compound  space group  system  functional  result
Sc₃PtCu₂Al₃  P6̄2m  -  MS-B86bl  ΔEf -0.70 eV/atom
strontium copper oxychloride (Sr₂CuO₂Cl₂)  I4/mmm  uniaxially strained by +1% along [110]  LDA  DOS within ~0.2 eV of EF 0.132 states/eV per atom; strain-induced change in total energy 0.889 meV atom⁻¹; σ_uniaxial (tensile > 0) 1.740 GPa